Computed values

Q: What does r2SCAN on r2SCAN+rVV10 geometries give for a surface Si atom (bonded to O and 2 C, and to Si of the adsorbate; 1.4 Å below the adsorbate-free surface's top heavy atom) beside reacted SiH2 (turned into CH5Si (with CH3 from the slab, on Si)) on α-cristobalite SiO2(101) surface with 2.4 OSi(CH3)3 and 2.4 OH groups per nm² (adsorbed at an areal density of 0.61/nm²) (remark: one of several forms of this termination; other products may be lower)?
A: The Bader atomic charge q(Si) in the electronic ground state is 2.18 e and the Bader charge on Si in the core-hole state, including the charge of the hole is 1.34 e.

Q: What does r2SCAN on r2SCAN+rVV10 geometries give for a Si atom (in Br3Si; bonded to 3 Br, and to Ti of the surface) of reacted SiBr4 (split into Br3Si (on Ti) and Br (on Ti)) on bare TiN(100) (coverage 0.86 per nm²) (remark: other products may be lower)?
A: The Bader atomic charge q(Si) in the electronic ground state is 1.33 e, the Bader charge on Si in the core-hole state, including the charge of the hole is 0.61 e and the number of electrons gained by the adsorbate on core-hole formation from Bader analysis, which overestimates the charge transfer is 0.85.